Computed values

formula	symmetry	functional	calculated energy band gap [eV]
K2PbZnAs2	P-6m2	LDA	0.0